Within rev-vdW-DF2, GaTeSe5Cl3 (space group Cm, No. 8) is found to have a calculated electronic band gap of 1.5 eV. Within r2SCAN, Na3ScO3 (space group R-3c, No. 167) is found to have a calculated electronic band gap of 4.0 eV. Within HSE06, potassium trichlorostannate (KSnCl3) (space group Pnma, No. 62) is found to have a calculated electronic band gap of 3.9 eV. Within HSE06, NiP2 (space group R-3) is found to have a calculated electronic band gap of 1.0 eV. In the lab, NiP2 (monoclinic, C2/c) shows a band gap of 0.5 eV (polycrystal, thermal gap, extrapolated to 0 K, resistivity versus temperature). Li2VO2(PO4) (space group Pna21) was studied in r²SCAN+U, where its calculated electronic band gap equals 3.6 eV. PdGa2S4 (space group I4/m, No. 87) (start: r²SCAN) was studied in GW (G0W0@r²SCAN), where its calculated electronic band gap equals 3.0 eV. bismuth bromide (BiBr3) (space group C2/m, No. 12) was studied in HSE06, where its calculated electronic band gap equals 3.5 eV. AgTeO3 (space group P2_1/m, No. 11) was studied in r2SCAN, where its calculated electronic band gap equals 1.7 eV. Lu3AgSiS7 (space group P6_3, No. 173) was studied in r²SCANh, where its calculated electronic band gap equals 3.1 eV. Within r2SCAN, NpTc2 (space group I41/amd) is found to have a calculated electronic band gap of 0.0 eV. Within HSE06, TmLuO3 (space group R32, No. 155) (remark: 4f levels left out) is found to have a calculated electronic band gap of 5.9 eV. Within r2SCAN, W2CoBe2 (space group Immm) is found to have a calculated electronic band gap of 0.0 eV.